Computed values

Within r2SCAN+rVV10 shifted to the HSE06 gap, Li2CaGeBr6 (space group No. 15) is found to have a photon energy at which the direct absorption coefficient reaches 1 μm⁻¹ of 4.53 eV, a calculated onset–gap separation (E_onset − E_gap) of 0.09 eV, a photon energy at which the direct absorption coefficient reaches 10 μm⁻¹ of 4.64 eV, a direct contribution to the absorption coefficient at 589 nm of 0.00 per μm and a theoretical maximum power conversion efficiency of a 0.5 μm thick solar cell from direct absorption of 0.0 %.